crystal & case & theory & remark & log₁₀ of the equilibrium fractional surface coverage of the undissociated molecule at 250 °C, reactions excluded \\
\hline
a-SiO2 with an OH site density of 4.1 sites/nm² & isopropoxodimethylaluminium adsorbed on a full inhibitor layer of (dimethylamino)trimethylsilane (bound by SiMe3(NMe2) + H* → SiC3H9* + C2H7N; 2.8 per nm²), at a gas pressure of 10 Pa, in a 1.45 nm² simulation cell & transition-state theory on HSE06-D3(BJ)//r2SCAN+rVV10 & not checked against measurements; one patch of a glass that a learned potential made; the slab has a lower form; with estimated vibrations & -7.6 \\